Simulation summary

Compound  Symmetry  Case  Method  Remark  Result
Cu2Al  Cmcm  (001) surface, 6.4 Å film  WC  -  theoretical energy band gap 0.0 eV
Y8As3Te4Se  R-3m  neutral Te vacancy (site 2 of 2), 32-atom cell  PBEsol  -  electronic density of states near the Fermi level (within about 0.4 eV) 0.413 states/eV per atom
BaNiRuGe2  I-4m2  (100) surface, 6.1 Å film  r2SCAN  doubtful  electron work function 3.3 eV
Al6Ga2Co (001) surface  Immm  slab thickness = 12.4 Å  r2SCAN  -  electronic density of states near the Fermi level (within about 0.2 eV) 0.379 states/eV per atom
Al4In2As3Sb3  Cm  -  PBEsol  -  arithmetic mean of the Voigt and Reuss shear moduli 29.50 GPa; Young's modulus (Voigt–Reuss–Hill average) 75.42 GPa; Voigt-Reuss-Hill Poisson ratio ν_VRH 0.278; Vickers hardness (empirical model) 4.455 GPa
Cu2NiSr  R-3m  -  r2SCAN  -  volume 19 Å³/atom
AgCo4Nb  F-43m  -  AM05  -  electronic density of states near the Fermi level (within about 0.4 eV) 1.317 states/eV per atom; spin polarization near the Fermi level -46.83 %; largest local magnetic moment (spin contribution) 0.789 μB
Hf4Ca3SrSb8  R-3m  -  SCAN+rVV10  doubtful: it includes the strain energy of another functional's geometry  mixing energy relative to CaHfSb2 and SrHfSb2 in the R-3m structure 4.390 meV/atom